According to SOGGA11, BaCaBiSbO6 (space group R3) (remark: doubtful: it includes the strain energy of another functional's geometry) has a formation energy per atom of -1.6 eV per atom.
According to HSEsol, BeMn3S4 (space group Cm) has a m_e* of 1.34 mₑ.
At the PET-OMAD-S (machine-learned potential) level, ZnCd3O4 (space group Pm, No. 6) (shear strain of +1.8% between the [001] and [010] directions) shows a softest optical mode frequency at q = 0 (negative if unstable) of 43.97 cm⁻¹.
At the LAK level, LaCu4In (space group F-43m) (remark: doubtful: it includes the strain energy of another functional's geometry) shows a formation energy per atom of -0.2 eV per atom.
At the r²SCAN level, AlAgO2 (space group P63/mmc, No. 194) shows a lattice parameter a of 2.879 Å, a cell parameter along the c axis of 12.25 Å, a density of 6.298 g/cm³, an average nearest-neighbor distance of 1.965 Å, a smallest first-neighbour distance of aluminum of 1.916 Å and a largest Al–ligand distance in the first coordination shell of 1.916 Å. Experiment gives it a = 2.896, c = 12.219 Å (2H, single crystal, X-ray diffraction).
At the HSE06+D3(BJ) level, Hf6TeSe3 (space group Amm2) (+1.5% biaxial strain in the (001) plane, other dimensions held) shows a calculated energy gap of 0.0 eV.
At the r²SCAN level, CsRbGeBr4 (space group I4mm) (+2% biaxial strain in the (110) plane) shows an out-of-plane strain normal to (110) of -1.438 %.
According to HSE, Rb6Cs2Te3Se (space group Fmm2, No. 42) has a density of 3.305 g/cm³, an average nearest-neighbor distance of 3.625 Å, a lattice parameter a of 12.09 Å, a cell length b of 12.08 Å, a cell parameter along the c axis of 17.07 Å and an average distance between Te and its 8 nearest neighbours of 3.731 Å.
According to GGA-PBEsol, AlYO3 (space group P63cm, No. 185) has a bulk elastic modulus of 177 GPa. Measurements on AlYO3 (GdFeO3-type perovskite, Pnma) find a bulk modulus of 192 GPa (isothermal, from high-pressure compression).
At the HISS level, K2Na2TiTe4 (space group C222) (+1% biaxial strain in the (100) plane) shows a calculated energy gap of 2.5 eV.
According to r²SCAN, Ni7Fe (space group Fm-3m, No. 225) (cell parameters taken from FePd7) has a density of electronic states g(E) within roughly 0.2 eV on either side of the Fermi level of 1.165 states/eV per atom, a DOS spin polarization near E_F of -67.72 % and a highest spin moment of any atom of 3.465 μ_B.
At the WC level, magnesite (MgCO3) (space group R-3c) shows a m_e* of 1.20 mₑ.
According to PET-MAD-S 1.6 (machine-learned potential), BGa3Al4N8 (space group P3m1, No. 156) (remark: without LO-TO splitting) has a maximum zone-center phonon frequency (no LO-TO splitting) of 1133 cm⁻¹.
According to r²SCAN, AlGa4N3Sb2 (space group R3m, No. 160) (remark: doubtful) has a density of electronic states g(E) within roughly 0.2 eV on either side of the Fermi level of 0.147 states/eV per atom.
At the HSE level, SnRh2Ba (space group R-3m, No. 166) (uniaxial [0001] strain of +1.5%) shows a density of electronic states g(E) within roughly 0.2 eV on either side of the Fermi level of 0.397 states/eV per atom, an average Fermi velocity of 5.920 10⁵ m/s, a strain energy of 1.507 meV/atom and an axial stress under uniaxial loading (tensile positive) of 1.151 GPa.
At the SevenNet-l3i5 (machine-learned potential) level, Lu2TaNbO8 (space group I-4) shows a mean atomic volume of 12 Å^3/atom.
According to GGA-PBEsol, CoSc4 (space group I4/m, No. 87) (biaxial ε_∥ = +0.5%, (100) plane) has a softest optical mode frequency at q = 0 (negative if unstable) of 83.80 cm⁻¹.
At the HSE level, GeSiC2 (space group P-4m2) (+1% biaxial strain in the (001) plane) shows a calculated direct band gap of 2.612 eV.
According to HSE, AlYC (space group Cmcm, No. 63) has a density of electronic states g(E) within roughly 0.2 eV on either side of the Fermi level of 0.101 states/eV per atom, a Voigt–Reuss–Hill shear modulus of 77.85 GPa, a polycrystalline Young's modulus (Hill) of 188.5 GPa, a Hill-averaged Poisson ratio of 0.210, a polycrystalline P-wave velocity of 6.984 km/s and a polycrystalline shear wave velocity of 4.230 km/s.
At the r²SCAN+D3(BJ)-ATM level, Ca5Sr3N4F4 (space group Cm, No. 8) (remark: doubtful) shows a harmonic average of the effective mass of holes over crystal directions of 2.415 mₑ.
According to PET-MAD-S 1.6 (machine-learned potential), Al4Se3Po2 (space group C2/m, No. 12) has a bulk elastic modulus of 55 GPa.
According to MEAM (force field), MoPt2 (space group Immm) (-1.6% biaxial strain in the (100) plane) has a strain energy of 11.79 meV/atom and an average in-plane stress (tensile positive) of -8.540 GPa.
At the optB86b-vdW level, Pt5S3Se5Te2 (space group P3m1, No. 156) shows a calculated energy gap of 0.0 eV.
At the HSE level, Be5STe4 (space group R3m) (+2% biaxial strain in the (10-10) plane, other dimensions held) shows a softest optical mode frequency at q = 0 (negative if unstable) of 49.31 cm⁻¹.